First-principles data

At the r2SCAN+rVV10 level, a-Al-Ti-Si-La-O (cation ratio Al:Ti:Si:La = 44:33:17:6) (remark: a learned potential made the glass) shows a site-averaged Al Born charge of 3.01 e, a site-averaged La Born charge of 4.21 e, a site-averaged O Born charge of -2.06 e, a site-averaged Si Born charge of 3.43 e and a site-averaged Ti Born charge of 4.38 e.